First-principles data

| crystal | symmetry | functional | result | expt. |
|---|---|---|---|---|
| cubic AcN (actinium mononitride) | Fm-3m | r²SCAN | V/N 21 Å3/atom | - |
| tetragonal ThOSe (thorium oxide selenide) | P4/nmm | optB86b-vdW | crystal density 9.51 g/cm³ | density 9.49 g/cm³ (PbFCl type, X-ray density, X-ray diffraction) |